Computed values

Ba-doped polar orthorhombic HfO2 (Pca2₁) with Ba on 6.25% of cation sites and charge-compensating vacancies on 3.12% of O sites, (111) film at +2% biaxial strain, one quasi-random Hf30Ba2O62 cell by r2SCAN+rVV10 -> crystal density 10.018 g/cc, effective infrared-active mode frequency 254 cm^-1